Computed values

[DFT (LDA)] ordered InAs0.25Sb0.75 (Pm, #6), point defect Sb_In^{×} (site 1 of 4), 32-atom cell, from the pure elements (remark: doubtful: it includes the strain energy of another functional's geometry): defect formation enthalpy ΔHf = 1.21 eV
[DFT-PBEsol] V5Si (Cmmm, #65), (010) face, 18.3 Å film: calculated energy band gap = 0.00 eV
[SevenNet-l3i5 (machine-learned potential)] La6PAs5 (C2/m, #12), (010) face, 12.9 Å film: surface energy σ = 0.99 J m⁻²
[DFT (r2SCAN)] MgRuAs (P-62m), neutral Ru vacancy, 54-atom cell: average outward movement of the atoms coordinating the defect site = -0.016 Å, greatest distance moved by any host atom = 0.108 Å
[DFT-PBEsol] MoCo2Al (P4/mmm, #123), (110) face, 9.5 Å film: density of states within about 0.2 eV of the Fermi energy = 0.892 states/eV per atom
[r2SCAN+D3(BJ)] Hf3IrAl3Si2 (P-62m), (10-10) surface, 5.7 Å film: work function Φ = 3.54 eV
[HLE16] CsPb2Cl5 (Immm, #71), (100) face, 6.5 Å film: E_vac − E_CBM = 3.60 eV
[DFT (r2SCAN)] Mg2Ga (P-62m, #189), (10-10) face, 18.7 Å film: surface energy σ = 0.68 J m⁻²
[SG4] ZrCu2Ga (P63/mmc, #194), (10-10) face, 10.8 Å film: density of states within about 0.2 eV of the Fermi energy = 0.485 states/eV per atom
[hybrid DFT (HSE06)] La2Rh, (11-20) film, about 8 Å thick: calculated energy band gap = 0.00 eV
[DFT (r2SCAN)] ordered ScAs0.5Sb0.5 (R-3m, #166), (11-20) face, 3.9 Å film: IP = 4.85 eV
[rVV10] VSe5 (Cmcm, #63): magnetization M = 0.17 μB/atom
[DFT (LDA)] SrCuGe (I41md), (110) surface, 12.1 Å film: density of states within about 0.2 eV of the Fermi energy = 0.638 states/eV per atom
[DFT (r2SCAN)] Zr3Au2In (P4/mmm, #123), (110) face, 8.7 Å film: surface energy σ = 1.42 J m⁻²
[rMS-RPBEl] Ti4AuC2As (P-6m2, #187), (11-20) face, 7.7 Å film: work function Φ = 3.66 eV
[SOGGA] double perovskite Sr2LuNbO6, (010) face, 11.6 Å film (remark: doubtful: it includes the strain energy of another functional's geometry): surface energy σ = 1.20 J m⁻²